DFT results

compound, space group, system, observed, functional, remark, calculated band gap [eV]
W2NbCN2, Pm, -, -, DFT (r2SCAN), -, 0.00
ordered Cd₀.₅Hg₀.₅Te, #156, under an applied pressure of 2 GPa, -, hybrid DFT (HSE06), -, 0.50
InScN2, P3m1, -1% uniaxial strain along [1-100], -, GW (G0W0 from LDA), -, 2.28
Al₂As₂GaP, #119, -, -, DFT-PBE, -, 1.30
CoHfSi₂W, #119, -, -, r2SCAN+rVV10, -, 0.00
In3GaPSb3, Pmm2, +1.5% biaxial strain in the (001) plane, -, r2SCAN+D3(BJ)-ATM, doubtful: so small a gap may close between the k-points, 0.04
rhombohedral BaO₃Ti, -, +1% [0001] uniaxial strain, unstrained BaO3Ti (P4mm): band gap = 3.23 eV, DFT-PBEsol, -, 2.64
AgBiO2, C2/m, +2.4% uniaxial strain along [001], -, HSE06@PBE, -, 2.38
Ga4PN3, P-43m, -, -, DFT (LDA), -, 0.00
CaCdO₆Si₂, #15, -, -, DFT (LDA), -, 3.60
Ge7Si, P3m1, -1% biaxial strain in the (0001) plane, -, PBE0, -, 1.27
Se, #154, -, "Se (hexagonal, P3121): band gap = 1.74 eV (300 K, direct)", r2SCAN+D3(BJ), -, 1.37
Ba₃Hf₂O₉Zr, #123, +1% (001) biaxial strain, -, HSE06@PBE, -, 5.13
Ba4ZrTiSn2O12, I4/mmm, -, -, DFT-PBEsol, -, 2.12
ScAlN2, P3m1, -, -, hybrid DFT (HSE06), -, 4.53
CsCl-type LaZn, -, "(111) plane strained biaxially by -3%, remaining dimensions unchanged", "unstrained LaZn (B2, Pm-3m): band gap = 0 eV (a metal, no gap)", DFT-PBEsol, -, 0.00